Simulation summary

[r²SCAN+rVV10] hexagonal Co₃Si [#194], Pb on the Co site, 1-in-18 replacement: substitutional energy = 3.77 eV